| Formula | Symmetry | Theory | ΔH$_{f}$ [eV atom⁻¹] |
|---|---|---|---|
| CsAg$_{2}$Cl$_{3}$ | Cmcm, orthorhombic | PET-MAD-S 1.6 (machine-learned potential) | -1.2 |
| CuAu-ordered Ga2PAs | P-4m2 | r2SCAN+D3(BJ) | -0.5 |